Simulation summary

interstitial O atom close to the interface between SiO₂ and 4H-SiC(112̄0), in 4H-SiC at 7.4 Å from interface 2, charge-dependent bonding: 1 C + 1 Si (0), 4 Si (-2) by HISS (remark: one site in one model; one charge is only metastable; the same calculation in HSE06 missed its lab check) → E(0/-1) − EV in terms of the 4H-SiC valence band edge 4.04 eV